First-principles data

[RPBE on rescaled r2SCAN geometries] Ag (space group Fm-3m), free-standing 0.71 nm thick (111) film, 3 atomic layers, with 6.9 O atoms/nm² adsorbed in an ordered layer on the top face (remark: not checked against measurements): [E(slab + n O) − E(slab) − (n/2) E(O2)]/n without ZPE = 0.26 eV